DFT results

Within r2SCAN+rVV10, SnKAs in P6$_{3}$mc is found to have a lattice thermal conductivity along a at 300 K by the Boltzmann equation in r2SCAN of 4.03 W/(m K), a lattice thermal conductivity along b at 300 K by the Boltzmann equation in r2SCAN of 4.03 W/(m K), a lattice thermal conductivity along c at 300 K by the Boltzmann equation in r2SCAN of 2.19 W/(m K), a free path beyond which half of the heat is carried at 300 K by the Boltzmann equation in r2SCAN of 28.1 nm, a mean lattice thermal conductivity with one isotope of each element at 300 K by the Boltzmann equation in r2SCAN of 3.47 W/(m K) and a share of the heat-carrying phonons' scattering that is by four-phonon collisions at 300 K by the Boltzmann equation in r2SCAN of 12.0 %.
Al2SiTe in I-42d was studied in r2SCAN, where its lattice thermal conductivity along a at 300 K by the Boltzmann equation in r2SCAN equals 16.28 W/(m K), its lattice thermal conductivity along b at 300 K by the Boltzmann equation in r2SCAN equals 16.28 W/(m K), its lattice thermal conductivity along c at 300 K by the Boltzmann equation in r2SCAN equals 14.77 W/(m K), its free path beyond which half of the heat is carried at 300 K by the Boltzmann equation in r2SCAN equals 188.4 nm, its mean lattice thermal conductivity with one isotope of each element at 300 K by the Boltzmann equation in r2SCAN equals 16.59 W/(m K) and its share of the heat-carrying phonons' scattering that is by four-phonon collisions at 300 K by the Boltzmann equation in r2SCAN equals 8.0 %.
Mg$_{4}$Te$_{3}$Se in P$\bar{4}$m2 was studied in r2SCAN+rVV10, where its lattice thermal conductivity along a at 300 K by the Boltzmann equation in r2SCAN equals 10.68 W/(m K), its lattice thermal conductivity along b at 300 K by the Boltzmann equation in r2SCAN equals 10.68 W/(m K), its lattice thermal conductivity along c at 300 K by the Boltzmann equation in r2SCAN equals 8.45 W/(m K), its free path beyond which half of the heat is carried at 300 K by the Boltzmann equation in r2SCAN equals 90.8 nm, its mean lattice thermal conductivity with one isotope of each element at 300 K by the Boltzmann equation in r2SCAN equals 10.41 W/(m K) and its share of the heat-carrying phonons' scattering that is by four-phonon collisions at 300 K by the Boltzmann equation in r2SCAN equals 17.0 %.
Within r2SCAN, LuPrSe$_{3}$ in Cmcm is found to have a lattice thermal conductivity along a at 300 K by the Boltzmann equation in r2SCAN of 2.94 W/(m K), a lattice thermal conductivity along b at 300 K by the Boltzmann equation in r2SCAN of 1.63 W/(m K), a lattice thermal conductivity along c at 300 K by the Boltzmann equation in r2SCAN of 1.68 W/(m K), a free path beyond which half of the heat is carried at 300 K by the Boltzmann equation in r2SCAN of 12.4 nm, a mean lattice thermal conductivity with one isotope of each element at 300 K by the Boltzmann equation in r2SCAN of 2.11 W/(m K) and a share of the heat-carrying phonons' scattering that is by four-phonon collisions at 300 K by the Boltzmann equation in r2SCAN of 10.0 %.
Na2Ti3O7 in P21/m was studied in r2SCAN, where its lattice thermal conductivity along a at 300 K by the Boltzmann equation in r2SCAN equals 1.48 W/(m K), its lattice thermal conductivity along b at 300 K by the Boltzmann equation in r2SCAN equals 2.84 W/(m K), its lattice thermal conductivity along c at 300 K by the Boltzmann equation in r2SCAN equals 2.01 W/(m K), its free path beyond which half of the heat is carried at 300 K by the Boltzmann equation in r2SCAN equals 5.2 nm, its mean lattice thermal conductivity with one isotope of each element at 300 K by the Boltzmann equation in r2SCAN equals 2.09 W/(m K) and its share of the heat-carrying phonons' scattering that is by four-phonon collisions at 300 K by the Boltzmann equation in r2SCAN equals 17.6 %.
Within r2SCAN+rVV10, Ba$_{4}$Sb$_{2}$O in I4mm is found to have a lattice thermal conductivity along a at 300 K by the Boltzmann equation in r2SCAN of 1.43 W/(m K), a lattice thermal conductivity along b at 300 K by the Boltzmann equation in r2SCAN of 1.43 W/(m K), a lattice thermal conductivity along c at 300 K by the Boltzmann equation in r2SCAN of 1.04 W/(m K), a free path beyond which half of the heat is carried at 300 K by the Boltzmann equation in r2SCAN of 19.9 nm, a mean lattice thermal conductivity with one isotope of each element at 300 K by the Boltzmann equation in r2SCAN of 1.30 W/(m K) and a share of the heat-carrying phonons' scattering that is by four-phonon collisions at 300 K by the Boltzmann equation in r2SCAN of 8.5 %.
Within r2SCAN+rVV10, ZnHgSeS in R3m is found to have a lattice thermal conductivity along a at 300 K by the Boltzmann equation in r2SCAN of 2.01 W/(m K), a lattice thermal conductivity along b at 300 K by the Boltzmann equation in r2SCAN of 2.01 W/(m K), a lattice thermal conductivity along c at 300 K by the Boltzmann equation in r2SCAN of 0.87 W/(m K), a free path beyond which half of the heat is carried at 300 K by the Boltzmann equation in r2SCAN of 10.4 nm, a mean lattice thermal conductivity with one isotope of each element at 300 K by the Boltzmann equation in r2SCAN of 1.65 W/(m K) and a share of the heat-carrying phonons' scattering that is by four-phonon collisions at 300 K by the Boltzmann equation in r2SCAN of 36.2 %.
Within r2SCAN+rVV10, BiSb2Te3 in P-3m1 (remark: without scattering by electrons; metallic, and in good metals electrons carry most of the heat; the lattice part leaves out scattering by electrons, so may be too high) is found to have a lattice thermal conductivity along a at 300 K by the Boltzmann equation in r2SCAN of 1.92 W/(m K), a lattice thermal conductivity along b at 300 K by the Boltzmann equation in r2SCAN of 1.92 W/(m K), a lattice thermal conductivity along c at 300 K by the Boltzmann equation in r2SCAN of 0.41 W/(m K), a mean lattice thermal conductivity with one isotope of each element at 300 K by the Boltzmann equation in r2SCAN of 1.42 W/(m K) and a lattice thermal conductivity in its best direction at 300 K by the Boltzmann equation in r2SCAN of 1.92 W/(m K).